With r2SCAN meta-GGA, we obtain for a neutral vacancy on the rhodium sublattice (site 3 of 3) in Sr2Rh4CuSb3 (space group P-4m2, No. 115) (30-atom supercell) a density of states within about 0.4 eV of the Fermi energy of 0.602 states/eV per atom.

Calculations on RuOs3P2O10 (space group C2/m, No. 12) with MACE-MPA-0 (machine-learned potential) yield a V/N of 11.6 Å³ per atom.

With r2SCAN+rVV10, we obtain for Co3NiSe2S6 (space group C2/m, No. 12) an average bond length from Se to its 3 closest atoms of 2.346 angstrom and an average bond length from S to its 3 closest atoms of 2.239 angstrom.

With r2SCAN meta-GGA, we obtain for TaTiCo4Al10 (space group C2/m, No. 12) a formation enthalpy of -0.13 eV per atom.

With PET-MAD-S 1.6 (machine-learned potential), we obtain for RaCoO6At (space group P312) a B0 of 86 GPa.

With DFT-LDA, we obtain for an arsenic dopant on a germanium site (4-fold site) in ZrCuGe2 (space group P4/nmm, No. 129) (substitution level 1/16) (remark: doubtful: it includes the strain energy of another functional's geometry) an energy of substitution of -0.55 eV.

With r2SCAN meta-GGA, we obtain for TiTaCo2Al4 (space group P4mm) an a-axis lattice constant of 3.830 angstrom and a cell parameter along the c axis of 7.842 angstrom.

Calculations on Pd3AuBi6Sb2 (space group R-3, No. 148) with MS-B86bl yield a density of states within about 0.4 eV of the Fermi energy of 0.425 states/eV per atom.

Calculations on the neutral hydrogen interstitial in Cd4Hg2Se5Te (space group P3m1, No. 156) (pure-element reservoirs, 48-atom supercell) with optB88-vdW (remark: doubtful: it includes the strain energy of another functional's geometry) yield a defect formation energy of 1.45 eV.

With r2SCAN+D3(BJ), we obtain for HfTiTe3Se (space group P1, No. 1) a density of states within about 0.4 eV of the Fermi energy of 0.330 states/eV per atom.

With r2SCAN meta-GGA, we obtain for Ni2Si (space group Fm-3m, No. 225) an a-axis lattice constant of 5.264 angstrom, a crystallographic density Dx of 6.626 g/cm^3, a mean nearest-neighbour distance of 2.279 angstrom and a minimum atomic pair distance r_min of 2.279 angstrom. Experimentally, Ni2Si (Pnma) has a density of 7.44 g/cm³.

With r2SCAN meta-GGA, we obtain for YScCS (space group P63mc) a formation enthalpy of -1.55 eV per atom.

Calculations on a sulfur dopant on a nitrogen site (site 2 of 2) in Mg3HfTi2N6 (space group C2/m, No. 12) (substitution level 1/18) with HSE06 hybrid DFT yield a calculated width of the largest electronic gap close to EF of 1.618 eV and a calculated ε(lowest unoccupied) − ε(highest occupied) of 0.000 eV.

With N12, we obtain for a neutral Si vacancy (site 3 of 6) in SiSn (space group Pmm2) (24-atom cell, Si-rich) (remark: doubtful: a label or description may not fit the structure that was computed) a defect formation energy of 0.30 eV.

With HSE06 hybrid DFT, we obtain for an antimony dopant on a tin site in ordered Sn0.2Si0.8 (space group Imm2, No. 44) (substitution level 1/10) an energy of substitution of 0.70 eV.

Calculations on the (100) face of YTi2Co2 (space group I4/mmm, No. 139) (12.3 Å thick layer) with DFT-LDA (remark: doubtful: it includes the strain energy of another functional's geometry) yield an E_surf of 2.24 J/m^2.

Calculations on a neutral vacancy on the sulfur sublattice (site 1 of 2) in alpha-BaCu2S2 (pure-element reservoirs, 40-atom supercell) with PET-OMAD-S (machine-learned potential) yield a defect formation energy of 3.46 eV.

Calculations on a neutral vacancy on the hafnium sublattice (site 2 of 4) in Hf7C3 (space group R-3m, No. 166) (30-atom host supercell, Hf-rich regime) with HSE06 hybrid DFT (remark: doubtful: it includes the strain energy of another functional's geometry) yield a defect formation energy of 8.22 eV.

With HISS, we obtain for the (001) surface of Al12Si (space group Im-3) (3.8 Å film) a calculated band-gap energy of 0.00 eV.

Calculations on a neutral vacancy on the tantalum sublattice (12-fold site) in Ta7Ir (space group Pm-3, No. 200) (32-atom host supercell, Ta-rich regime) with SevenNet-0 (machine-learned potential) yield a defect formation energy of 2.90 eV.

Calculations on La5Sn3Br (space group P6_3/mcm, No. 193) with mBEEF yield a density of states within about 0.4 eV of the Fermi energy of 0.790 states/eV per atom.

Calculations on the (0001) surface of Pt2Te (space group P63/mmc) (13.0 Å film) with HISS yield a calculated band-gap energy of 0.00 eV.

With DD-RSH-CAM, we obtain for Ni substituting for Co in CoAsO4 (space group Pnc2) (1 in 4) a calculated ε(lowest unoccupied) − ε(highest occupied) of 2.029 eV, a net spin magnetic moment per cell of 1 Bohr magnetons and a largest local magnetic moment (spin contribution) of 1.164 Bohr magnetons.

With DFT (PBEsol), we obtain for a neutral Mg-on-Ni antisite in Mg2Ni3Si (space group R-3m) (24-atom cell) a density of states within about 0.4 eV of the Fermi energy of 0.427 states/eV per atom.